{"formula": "Ca3GeF2", "sg": "Cmcm, No. 63", "xc": "HSE06 hybrid DFT", "volume [Å3/atom]": 22}
{"formula": "half-Heusler BiMgCu", "case": "P = 3 GPa", "xc": "DFT (PBEsol)", "volume [Å3/atom]": 20}
{"formula": "CuNbBaAs2", "sg": "I-4m2, No. 119", "xc": "MACE-MPA-0 (machine-learned potential)", "volume [Å3/atom]": 23}
{"formula": "Sc6AgAuIn4", "sg": "I4/mmm", "xc": "SG4", "volume [Å3/atom]": 21}
{"formula": "pyrochlore Ti2Lu2O7", "sg": "Fd-3m, No. 227", "case": "[001] axis strained uniaxially by -0.5%", "xc": "r2SCAN+rVV10+SOC", "volume [Å3/atom]": 11}
{"formula": "Bi2Mg4AsPO12", "sg": "Amm2, No. 38", "case": "P = 3 GPa", "xc": "DFT (PBEsol)", "volume [Å3/atom]": 12}
{"formula": "ZnBe2MgSe4", "sg": "P-42m, No. 111", "xc": "r2SCAN meta-GGA", "volume [Å3/atom]": 21}
{"formula": "OsScNaH6", "sg": "F-43m, No. 216", "xc": "DFT (PBEsol)", "volume [Å3/atom]": 8}